First-principles data

## monoclinic Hf2TiS4Se2 [No. 8], biaxially strained by +1% in the (001) plane, cell otherwise fixed
r2SCAN+D3(BJ) results
strain energy: 2.096 meV/atom
mean biaxial stress (tension positive): 1.660 GPa